When trigonal Ba3P2S8 [P-3m1, No. 164] is calculated with r2SCAN+SOC, the valence spin splitting is 0.00 meV, the valence spin splitting coefficient α is 0.00 eV Å, the conduction spin splitting is 0.00 meV and the conduction spin splitting coefficient α is 0.00 eV Å.

When monoclinic RbUGeO5 [C2/c, No. 15] is calculated with r2SCAN+U, the mean Bader basin volume (Rb) is 24.4 Å³, the mean Bader basin volume (U) is 15.8 Å³, the mean Bader basin volume (Ge) is 8.4 Å³ and the mean Bader basin volume (O) is 16.7 Å³.

When hilgardite-1A (Ca2B5O9Cl·H2O) [P1, No. 1] is calculated with r²SCAN, the mean Bader basin volume (Ca) is 12.5 Å³, the mean Bader basin volume (H) is 2.2 Å³, the mean Bader basin volume (B) is 1.3 Å³, the mean Bader basin volume (O) is 14.0 Å³ and the mean Bader basin volume (Cl) is 29.8 Å³.

We ran r²SCAN on orthorhombic La2PtCu [Pmc2_1, No. 26] and found that its states at the Fermi level per eV per atom of its element (La 5d) is 1.20, its states at the Fermi level per eV per atom of its element (La 4f) is 0.11, its states at the Fermi level per eV per atom of its element (Pt 5d) is 0.14 and its states at the Fermi level per eV per atom of its element (Cu 3d) is 0.067.

We ran r²SCAN on monoclinic Sr2CuWO6 [C2/m, No. 12] and found that its nearest neighbours (W–O) is 1.91 Å, its nearest neighbours (Cu–O) is 1.97 Å and its nearest neighbours (Sr–O) is 2.48 Å.

When tetragonal TbCuAs2 [P4/nmm, No. 129] is calculated with r²SCAN, the density is 8.25 g/cm³.

We ran r2SCAN+rVV10 on wurtzite MgSe [P63mc] and found that its electron mass (in the ab plane) is 0.23 m_e and its electron mass (along c) is 0.21 m_e.

When tetragonal La4Bi3Te [I4/mmm, No. 139] is calculated with r2SCAN+rVV10, the formation energy is -1.47 eV/atom.

We ran r²SCAN on monoclinic Sr4BiO7 [P2_1, No. 4] and found that its shear modulus is 40.7 GPa, its Young's modulus is 106 GPa, its Poisson ratio is 0.30, its density is 5.75 g/cm³, its hydrostatic bulk modulus is 84.7 GPa and its universal anisotropy index is 0.44.

When orthorhombic Rh4CuGa3 [Pmmm, No. 47] is calculated with r²SCAN, the interband ε2 (3 eV) is 13 and the interband ε2 (5 eV) is 5.1.

When tetragonal Y2ZrIr4Ga3 [P-4m2, No. 115] is calculated with r²SCAN, the colour CIELAB (L*) is 74, the colour CIELAB (a*) is 2, the colour CIELAB (b*) is -4 and the colour CIELAB (C*) is 5.

We ran r2SCAN+rVV10 shifted to the HSE06 gap on triclinic C5H11IN2OS [P-1, No. 2] and found that its refractive index at 589 nm (at 34° from c) is 1.65, its refractive index at 589 nm (at 49° from b) is 1.87 and its refractive index at 589 nm (at 32° from a) is 1.90.

We ran r²SCAN on hexagonal LaCrGe3 [P6_3/mmc, No. 194] and found that its interband ε2 (0.5 eV) is 36, its interband ε2 (0.75 eV) is 26, its interband ε2 (1 eV) is 21, its interband ε2 (1.25 eV) is 23, its interband ε2 (1.5 eV) is 25 and its interband ε2 (2 eV) is 28.

We ran r²SCAN on tetragonal Ta2MnRu [P4/mmm, No. 123] and found that its states at Fermi level with spin-orbit coupling is 0.46 per eV per atom and its cohesive energy with spin-orbit coupling is 6.37 eV/atom.

When monoclinic AuAlSe2 [C2, No. 5] is calculated with r2SCAN+rVV10 shifted to the HSE06 gap, the refractive index at 589 nm (at 18° from a) is 2.64, the refractive index at 589 nm (along b) is 2.76 and the refractive index at 589 nm (at 16° from c) is 3.08.

When rhombohedral La2SiCl2 [R-3m, No. 166] is calculated with r2SCAN+rVV10, the formation energy is -1.89 eV/atom.